Computed values

MoF₅ + N₂H₄ → Mo(NH₂NH)F₄ + HF protolysis transition state in the gas phase, doublet PES by ωB97X-D3(BJ) => Mo-F distance (breaking bond) 2.21 Å, Mo-F Mayer bond order (breaking bond) 0.41, H-N distance (breaking bond) 1.31 Å, H-N Mayer bond order (breaking bond) 0.39, Mo-N distance (forming bond) 2.10 Å, Mo-N Mayer bond order (forming bond) 1.24
pre-reaction complex of the gas-phase protolysis MoF₅ + (CH₃)₃CNH₂ → Mo((CH₃)₃CNH)F₄ + HF, doublet state by ωB97X-D3(BJ) => Mo-F distance (bond that the reaction breaks) 1.83 Å, Mo-F Mayer bond order (bond that the reaction breaks) 0.94, H-N distance (bond that the reaction breaks) 1.02 Å, H-N Mayer bond order (bond that the reaction breaks) 0.95, Mo-N distance (bond that the reaction forms) 2.24 Å, Mo-N Mayer bond order (bond that the reaction forms) 0.49
Mo(CH₃O)₂F₄ + CH₃OH → Mo(CH₃O)₃F₃ + HF protolysis transition state in the gas phase, singlet pathway by ωB97X-D3(BJ) => Mo-F distance (breaking bond) 2.42 Å, Mo-F Mayer bond order (breaking bond) 0.41, H-O distance (breaking bond) 1.22 Å, H-O Mayer bond order (breaking bond) 0.41, Mo-O distance (forming bond) 2.07 Å, Mo-O Mayer bond order (forming bond) 0.68